First-principles data

At the ωB97X-D3(BJ) level, the transition state of the gas-phase protolysis Ni(EtCp)2 + HI → Ni(EtCp)I + EtCpH (triplet path; EtCpH: 1-ethylcyclopentadiene) shows an imaginary-mode wavenumber (magnitude) of 1028 cm⁻¹, a sum of Hirshfeld charges on the atoms of the first reactant of 0.30 e and a summed atomic spin populations Σρ_spin of the reactant 1 fragment of 1.95.
At the PBEsol level, the band of the antisymmetric Ru-N stretch of N bonded to two C and two Ru (mixed with the skeletal bend at N bonded to two C and two Ru; one mode per cell) at the reacting site after the step NMe2* → MeN=CH2* + H* (earlier: NMe2 is adsorbed alone) on clean Ru(0001) surface (1.0 nm² cell) (remark: the product may have lower forms) shows a bond length averaged over the stretching bonds of 2.087 Å.
At the r2SCAN level, an extra Co atom in amorphous ZrO2 (Fermi level at mid-gap) (remark: not checked against measurements; a learned potential made the glass) shows a thermodynamically stable charge state of 2 e.
According to r²SCAN+rVV10, the band of the symmetric N-C stretch of CH3 bonded to N (one mode per cell) at the reacting site after the step SiMe3(NMe2) → SiMe3* + NMe2* on W(110)-(2×1)-O surface, 0.5 ML O in threefold hollows (1.1 nm² cell) (remark: not checked against measurements; the product may have lower forms) has an I_IR per cell (E ⊥ surface) of 14 km/mol.
According to RPBE on r²SCAN geometries, Cu in solid solution in RhSi (rhodium silicide) (space group Pnma) (rich limits set by the pure elements or spontaneous vacancies, ignoring other compounds) (remark: not checked against measurements) has an equilibrium activation energy for diffusion by the interstitial mechanism, relative to its most stable site (Rh-rich limit) of 2.09 eV and an equilibrium activation energy for diffusion by the interstitial mechanism, relative to its most stable site (Si-rich limit) of 2.86 eV.
According to HSE06, F_O-Zn_Ga in monoclinic gallium(III) oxide (charge +1, spin 1/2, on the Ga site with 4 O at a mean 1.84 Å and the O site with 3 Ga at a mean 1.91 Å, about C1 symmetry, nucleus: O with 3 Ga at 1.88 to 2.04 Å, 2.39 Å from the atom with the most spin) has a ¹⁷O principal hyperfine coupling constant (smallest in magnitude) of -10.9 MHz, an intermediate-magnitude principal value of the ¹⁷O hyperfine tensor of -11.0 MHz, a ¹⁷O HFC principal value A_ii (greatest in magnitude) of -147 MHz and a core correction A_1c to the ¹⁷O Fermi-contact hyperfine coupling of 38.8 MHz.
According to HSE06 on r²SCAN+rVV10 geometries, antipolar orthorhombic (Pbca) HfO2 with Y on 12.5% of the cation sites and Mo on 6.25% of the cation sites (stress-free, one quasi-random Hf26Y4Mo2O64 cell) (remark: not checked against measurements) has a calculated band-gap energy (counting any defect levels) of 3.01 eV.
At the LAK ΔSCF on r²SCAN geometries level, an O atom (neighbours Zn at 1.89 Å (which has 4 O), Zn at 1.92 Å (4 O), Zn at 1.94 Å (3 O), Zn at 2.14 Å (4 O); 3.03 Å from the defect) at interstitial H (charge -1; as H on metal; nearest metals Zn at 1.6 Å, Zn at 2.0 Å, Zn at 2.7 Å, Zn at 2.9 Å and Zn at 3.0 Å) in amorphous Ga-Zn oxide (Ga:Zn = 1:2) (remark: not checked against measurements; a learned potential made the glass; usually not the lowest form at this charge; includes a lasting rearrangement of the glass; without the cell's charged background, about 0.2 eV higher per unit of positive charge) shows an O 1s core-level binding energy shift relative to the O average in the defect-free film of -0.13 eV.
According to LAK on r²SCAN geometries, a Ga atom (bonded to 4 O; 2.58 Å from the defect) at an O vacancy holding one H (charge +1; as H on metal; the missing O was bonded to 3 Ga; nearest metals Ga at 1.7 Å, Ga at 1.8 Å, Ga at 2.6 Å, Ga at 3.3 Å and Ga at 3.4 Å) in Ga-Zn-O in the amorphous phase (Ga:Zn at. ratio 5:1) (remark: such values missed their lab check; a learned potential made the glass; includes a lasting rearrangement of the glass) has a ⁷¹Ga quadrupolar coupling constant C_Q of 19.2 MHz.
According to r²SCAN+rVV10, a shorted capacitor of wurtzite Al0.67Sc0.33N (0001) between Mo(110) electrodes (8 cation planes thick, ordered alloy with zigzag chains of the rarer cation, bcc Mo strained to fit the film, abrupt single-domain model, with 1/3 N removed for each outermost cation at its top interface, polarized toward the top interface) (remark: not checked against measurements; includes any change in the interface's reconstruction) has an energy change from the stoichiometric interface (relative to N2 at 0 K, uncorrected) of 3.09 eV per N removed.
At the HSE06 level, S on O's site next to interstitial Cu in monoclinic HfO2 (space group P21/c) (charge +2, spin 1/2, on the O site with 3 Hf at a mean 2.08 Å, about C1 symmetry, nucleus: Hf with 7 O at 2.04 to 2.20 Å, 3.0 Å from the atom with the most spin) (remark: hardly checked against measurements for such a metal; the isotropic part lacks core polarization) shows a ¹⁷⁷Hf Fermi contact hyperfine interaction of -3.46 MHz and a dipolar ¹⁷⁷Hf hyperfine coupling constant T (A∥ = a_iso + 2T) of 0.28 MHz.
According to r2SCAN, InGaZnO₄ in the R3m structure with 25% Sn occupancy of the Zn positions (dopant density 3.1×10²¹ cm⁻³) (crystal with Ga and Zn in separate layers, periodic array of neutral dopants, at the undoped r2SCAN lattice, site symmetry m) (remark: not checked against measurements; the host is distorted throughout the cell; another form is close in energy, and other methods may prefer it) has a Δc/c upon cell relaxation of 2.163 %, an in-plane lattice strain (⊥ c) on relaxing the cell of 0.544 %, a fractional lattice constant change divided by dopant number density of 3.53 Å^3 and a calculated band gap change due to dopant-induced lattice strain alone of -0.153 eV.
At the r2SCAN level, a Ga atom (bonded to 4 O; 3.32 Å from the defect) at an O vacancy holding one H (charge -1; as H on metal; the missing O was bonded to 2 In, 1 Ga and 1 Zn; nearest metals Zn at 1.8 Å, Ga at 2.0 Å, In at 2.2 Å, In at 2.6 Å and In at 3.3 Å) in non-crystalline In–Ga–Zn oxide with [In]:[Ga]:[Zn] = 3:2:1 (remark: such values missed their lab check; a learned potential made the glass; it may ionize in a larger cell; metals trap two of the electrons, and in HSE06 such forms are almost never as stable as charge +1; includes a lasting rearrangement of the glass; the sign means little, as η is near 1) shows a ⁷¹Ga quadrupolar coupling constant C_Q of -15.6 MHz and a quadrupolar asymmetry parameter η_Q of 0.98.
At the PBEsol on HSE06 geometries level, Cr_Ge in rutile germania (space group P4₂/mnm) (charge 0, spin 1, about D2h symmetry, nucleus: O with 2 Ge at 1.87 to 1.91 Å and 1 Cr at 1.89 Å, 1.89 Å from the atom with the most spin, mean of 4 alike) shows a ¹⁷O isotropic hyperfine coupling constant of 2.45 MHz, an anisotropic part b of the ¹⁷O hyperfine interaction (A∥ = a_iso + 2b) of 1.44 MHz, a ¹⁷O quadrupole coupling constant of 5.85 MHz and a site spin magnetisation (Voronoi-cell integration) of 0.020 electrons.
According to optB88-vdW//rev-vdW-DF2, the reaction SiH4* → SiH3* + H* on Si-terminated CoSi2(111) precovered with 6.3 CH2CHCH2 per nm² (1.12 nm² cell) (remark: the same calculation in rev-vdW-DF2 missed its lab check on clean surfaces' barriers; the surface itself rearranges; the barrier may be too high, as the path starts above the reactants' lowest state; the layer rearranges into a higher form than its reference, and a lower one may exist; the search may have missed a lower arrangement of the layer; the barrier may be too low, as DFT didn't follow the whole path) has a transition-state energy relative to the adsorbed reactant of 2.31 eV.
At the r²SCAN+rVV10 level, the reaction La* + 3 Cl* + 3 Hdmae(g) → La vacancy + La(dmae)3(g) + 3 HCl(g) (dmae = 2-dimethylaminoethoxide) at a top La atom (originally bonded to 8 Cl) on (101̄0)-oriented LaCl₃ surface (1.96 nm² cell) (remark: this method missed its lab check on which materials etch) shows a ΔE_rxn per atom removed (overall reaction) of 5.35 eV.
According to HISS, Co_Zn in zinc-blende ZnS (space group F4̄3m) (net spin 3 μB at charge 0 and 2 μB at charge -1) (remark: such values missed their lab check) has a vertical transition energy for radiative electron capture, initial charge state 0 of 0.31 eV, an E_abs for electron photoemission to the conduction band from q = -1 (vertical) of 0.87 eV, a vertical emission energy for radiative hole capture at charge state -1 of 3.06 eV and a vertical photoionization energy for hole emission from charge state 0 of 3.61 eV.
According to HSE06 on r²SCAN geometries, a Zn atom (bonded to 4 O; 3.16 Å from the defect) at an O vacancy with one H 2.2 Å away (charge -1; as H on metal; the missing O was bonded to 1 Ga and 2 Zn; the metals nearest to the vacant site are In at 1.6 Å, In at 1.8 Å, Ga at 2.5 Å, Zn at 2.6 Å and Zn at 3.2 Å) in non-crystalline In–Ga–Zn oxide with [In]:[Ga]:[Zn] = 2:1:3 (remark: such values missed their lab check; a learned potential made the glass; the structure isn't a minimum in HSE06; metals trap two of the electrons, and in HSE06 such forms are almost never as stable as charge +1; includes a lasting rearrangement of the glass) has a QCC C_Q for Zn-67 of 20.9 MHz.
According to r²SCAN+rVV10, an antiparallel bilayer of Bi2Se3 sliding from AbCaB CbAcB to AbCaB AcBaC stacking (sites lettered from the bottom, anions in capitals) (remark: not checked against measurements) has a 2D stiffness coefficient C11 of a single layer of 72.4 N/m and a 2D stiffness coefficient C12 of a single layer of 19.8 N/m.
According to HSE06, a near-interfacial As vacancy in the Al₂O₃/GaAs(001) heterostructure (Ga-terminated substrate) (1.7 Å into the GaAs from interface 1, the upper cation-terminated (001) face of GaAs against Al2O3) (remark: one site in one model; a metastable level; the defect moves or rebonds away from this site; includes a wider rearrangement of the stack; a lower state of another sort isn't counted; this method missed its lab check) has an ε(+1/0) − E_VBM, GaAs of 0.91 eV.
According to harmonic transition-state theory on rev-vdW-DF2, the reaction Cu(acac)* → Cu(CH3C(O)CHC(CH2)O)* + H* on Al/Cu-terminated θ-CuAl2(101) (acac: acetylacetonate) (remark: this method missed its lab check on barriers; a lower minimum than the products' lies just after the saddle) has a log10 of the backward rate constant in site⁻¹ s⁻¹ at 300 °C and unit coverages of 6.0.
According to ωB97X-D3(BJ), gaseous Mo(OSiH3)Cl4 has an electric dipole moment of 3.83 D.
At the r²SCAN+rVV10 level, tetragonal (P42/nmc) Hf0.5Zr0.5O2 (clamped to the polar phase's (011) plane at -1% biaxial strain, in its own lowest orientation, one quasi-random Hf16Zr16O64 cell) shows an average length of bonds to Hf of 2.137 Å.
At the r²SCAN+rVV10//rev-vdW-DF2 level, N₂H₄* → NH₂NH* + H* on Mo(110) precovered with 1.1 C₆H₆/nm² (1.75 nm² cell) (remark: not checked against measurements) shows a ΔE_rxn (species adsorbed separately) of -1.50 eV.
At the HSE06 (relaxed in HSE06) level, interstitial F in amorphous InGaZnO4 (cooled at 3 K/ps) (mean over sites) (remark: a learned potential made the glass; not checked against measurements; a lower hop is often missed; one hop doesn't show how mobile it is) shows a lowest single-hop migration barrier of F, charge -1 of 0.98 eV.
At the ωB97X-D3(BJ) level, the gas-phase insertion MoHCp(CO)3 + SiF2 → Mo(SiHF2)Cp(CO)3 shows an interatomic distance of the former Mo–H bond in the product of 3.47 Å, a product Mayer bond order for the broken molybdenum–hydrogen bond of 0.00, a length of the newly formed Mo–Si bond in the product of 2.48 Å, a Mo-Si Mayer BO (bond formed, product) of 0.86, a length of the newly formed Si–H bond in the product of 1.48 Å and a Si-H Mayer BO (bond formed, product) of 0.95.
At the PBE0-D3(BJ)//ωB97X-D3(BJ) level, the gas-phase dissociation CoCp(NMe3) → Co(NMe3) + Cp (remark: not checked against measurements) shows a BDE(0 K) of 3.37 eV.
According to r2SCAN, N_O-N_O in hexagonal lanthana (space group P3̄m1) (charge +2, at a 6-fold site of O and a 4-fold site of O, Cs symmetry, local vibrational mode: the only one, mainly a stretch of N-N) has a fraction of the mode's kinetic energy on the other of the two defect N atoms of 0.51, a proportion of the vibrational mode's kinetic energy carried by one atom of the defect's nitrogen pair of 0.49 and an angle between the c axis and the displacement of the other of the two N atoms in the defect of 56 degrees.
According to HSE06 ΔSCF on r²SCAN geometries, non-crystalline In–Ga–Zn oxide with [In]:[Ga]:[Zn] = 3:1:1 (defect-free, quenched sample 8) (remark: such values missed their lab check; a learned potential made the glass) has a shift in the average binding-energy separation (O 1s minus In 3d) with respect to crystalline In₂O₃ of -0.06 eV, a shift in mean XPS binding energy difference (O 1s − Ga 2p), referenced to crystalline β-phase Ga₂O₃ of -0.43 eV and a shift in the average binding-energy separation (O 1s minus Zn 2p) with respect to crystalline ZnO of -0.37 eV.
According to PBE0-D3(BJ)//ωB97X-D3(BJ), gaseous MoCl3(NCMe)2 (name: bis(acetonitrile)trichloromolybdenum) (remark: not checked against measurements; a ground state's spin is unsure) has a vertical photodetachment energy of the anion (loosely associated fragments) of 3.03 eV.
According to ωB97M-V/SMD//B3LYP-D4, the Sn(OH)₃-NHSn(OH)₃ + H₃O⁺ acid hydrolysis reaction (aq, Sn–N cleavage, cluster model of oxidized Sn nitride surface) (3 further explicit waters, etchant at 1 mol/L, hydrolysis) (remark: this method missed its lab check; includes the metal's uptake of water; the metal may hold too few waters; forms with a further bridge, which can be much lower, were left out) has a relative electronic energy of the pre-reactive complex (separated reactants set to zero) of -200.8 kJ mol⁻¹ and an E_el(product complex) − E_el(separated reactants) of -220.6 kJ mol⁻¹.
At the one-shot HSE06 on r²SCAN+rVV10 orbitals and geometries level, a free-standing (001) film of 6 cation layers cut from polar orthorhombic (Pca21) ZrO2 (polar axis c, 1×2 cell, with 2 × (OH⁻ added on the positive face and H⁺ added on the negative face), doped with 1 Nb for Zr and 1 N for O per 53 Å² cell, dopants in the outermost cation layer at the polarization's negative face) (remark: the same calculation in r2SCAN+rVV10 missed its lab check) shows an E_seg (vs. film center, < 0 favorable) of -1.213 eV per Nb.